Calculated properties

* ordered Sc0.2Al0.8N in I-4m2: MACE-MPA-0 (machine-learned potential) E_form -1.43 eV per atom